Formula; System; Theory; Remark; Charge state of lowest formation energy over the whole Si band gap [e]
SiO2 on Si(001) (model 3); Si dangling bond (backed by three Si, a centre of the Pb family) with added OH near the interface, 0.9 Å into the Si from interface 1; r²SCAN; "one site in one model; shallow levels aren't counted; a lower structure may be missing; includes a wider rearrangement of the stack"; 0.00
O vacancy with added NH near the interface of Si4O5N2 on Si(001); 0.3 Å into the a-Si₄O₅N₂ from interface 1; r²SCAN; "one site in one model; shallow levels aren't counted"; 0.00
V_O near the HfO₂/Si(001) interface; interface 1: HfO₂/top Si(001) face, depth into amorphous HfO₂: 2.7 Å, site coordination: 3 Hf; r²SCAN; "one site in one model; shallow levels aren't counted; a nearby site is lower; a lower state of another sort isn't counted; a lower structure may be missing"; 2
an N vacancy near the interface of Si3N4 on Si(111); 3.6 Å into the amorphous Si3N4 from interface 2, at a site bonded to 3 Si; r²SCAN; "one site in one model; shallow levels aren't counted; includes a wider rearrangement of the stack; its rebonding leaves an atom further out short of a bond"; 1
a Si dangling bond (backed by two Si and one O) with added F near the interface of HfO2/nitrided SiO2 on Si(001); 0.4 Å into the Si from interface 4, the lower (001) face of Si against SiO2; HISS; "one site in one model; shallow levels aren't counted; a lower structure may be missing"; 0.00
V_O near the interfaces of a ZrO₂/SiO₂ bilayer on Si(001); a-SiO₂ on the top Si(001) face, 2.2 Å into the SiO₂ from interface 1, site coordination 2 Si; HSE; "one site in one model; shallow levels aren't counted"; 0.00